When randomly placed Ti vacancies in hexagonal Ti3Al (space group P63/mmc) (6.2 per 100 lattice sites, or 8% of the Ti sites) is calculated with PBEsol, the typical Al–Al NN distance is 3.91 Å, the typical nearest-neighbor distance from Al to Ti is 2.75 Å and the typical Ti–Ti NN distance is 2.78 Å.